Simulation summary

Within GAM, thortveitite-type In2Ge2O7 [C2/m] (+1.5% biaxial strain in the (001) plane, other dimensions held) is found to have an energy relative to the unstrained cell of 4.478 meV/atom and a mean in-plane stress, positive in tension of 3.931 GPa.

Within r2SCAN+rVV10, ScMoN3 [Ama2] (+1.5% biaxial strain in the (100) plane) is found to have an energy relative to the unstrained cell of 3.492 meV/atom and a mean in-plane stress, positive in tension of 2.726 GPa.

Pb₃CdTe₄ [#47] (under biaxial strain of +2% in the (001) plane, other dimensions fixed) was studied in GFN1-xTB (tight binding), where its energy relative to the unstrained cell equals 13.83 meV/atom and its mean in-plane stress, positive in tension equals 3.531 GPa.

Within GGA-PBEsol, BiSbO3 [Pna21] (+3% uniaxial strain along [100], other dimensions held) is found to have an energy relative to the unstrained cell of 3.364 meV/atom and a uniaxial stress, positive in tension of 2.107 GPa.